DFT results

Calculations on SnGe2O6 in P-31m, trigonal with r²SCAN+rVV10 yield a density ρ of 6.61 g/cm3 and an atomization energy per atom of 5.09 eV per atom.